At the r2SCAN level, CuAuSe4 (copper gold selenide) (space group P2/c, No. 13) shows an electric field gradient V_zz at Cu of -0.99 ×10²¹ V/m², a copper electric field gradient (EFG) asymmetry parameter of 0.63, a magnitude of e²qQ/h at the Cu site of 5.26 MHz and a highest-frequency Cu NQR line of 2.80 MHz. At the r2SCAN level, LiTbO2 (lithium terbium oxide) (space group Pnma, No. 62) shows an electric field gradient V_zz at Li of -0.26 ×10²¹ V/m², a lithium electric field gradient (EFG) asymmetry parameter of 0.09, a magnitude of e²qQ/h at the Li site of 0.253 MHz and a highest-frequency Li NQR line of 0.127 MHz. According to r2SCAN+rVV10, Y4SiBiSe2 (space group P2/m, No. 10) has an electric field gradient V_zz at Si of 0.37 ×10²¹ V/m², a silicon electric field gradient (EFG) asymmetry parameter of 0.37, an electric field gradient V_zz at Bi of 3.80 ×10²¹ V/m², a bismuth electric field gradient (EFG) asymmetry parameter of 0.44, a magnitude of e²qQ/h at the Bi site of 38.7 MHz and a highest-frequency Bi NQR line of 6.36 MHz. At the r2SCAN+rVV10 level, C3H6BiI2NS2 (space group C2/c, No. 15) shows an electric field gradient V_zz at N of -6.63 ×10²¹ V/m², a nitrogen electric field gradient (EFG) asymmetry parameter of 0.08, a magnitude of e²qQ/h at the N site of 3.28 MHz, a highest-frequency N NQR line of 2.53 MHz, an electric field gradient V_zz at Bi of -22.3 ×10²¹ V/m² and a bismuth electric field gradient (EFG) asymmetry parameter of 0.34.